HSEsol+SOC gives the (100) surface of Ga2STe2 (space group Imm2) (8.2 Å film) an ionization energy of 6.01 eV.

HSE03 predicts that a Pd-for-Pt substitution (9-fold site) in HfPt2NiSi4 (space group Pm, monoclinic) (sublattice concentration 1/8) has a density of states within about 0.4 eV of the Fermi energy of 0.273 states/eV per atom.

r2SCAN meta-GGA predicts that an Ag-for-Ti substitution (site 3 of 3) in Ta4Ti3C7 (space group R3m, rhombohedral) (11.1% Ag doping) has a lattice parameter a of 3.135 Å, a c-axis length of 53.65 Å, an average distance from the dopant site to its 6 nearest neighbors of 2.356 Å and a relative variation of the volume per atom of 1.431 %.

HSE06 hybrid DFT predicts that the AgIn5 (110) surface (space group P4/mmm, tetragonal) (film thickness 4.6 Å) (remark: doubtful: it includes the strain energy of another functional's geometry) has a surface energy per unit area of 0.51 J m-2.

HSE06 hybrid DFT predicts that Ir7Al (space group Immm, orthorhombic) has a density of states within about 0.4 eV of the Fermi energy of 0.586 states/eV per atom.

rev-vdW-DF2 predicts that the Ga5AlN3Sb3 (010) surface (space group Cm, monoclinic) (film thickness 16.7 Å) has an electron affinity of 4.34 eV.

SCAN0 predicts that Sn substituting for Sb (8-fold site) in Cs6AlSb3 (space group P21/m) (1 in 12) (remark: doubtful: the step to a band edge, which was taken from another method's bands, may not hold here) has a computed largest Eg near the Fermi energy of 1.782 eV and a computed occupied-unoccupied gap of 1.782 eV.

r2SCAN+SOC gives Ga2Al (space group P4/mmm) a density of states within about 0.4 eV of the Fermi energy of 0.365 states/eV per atom.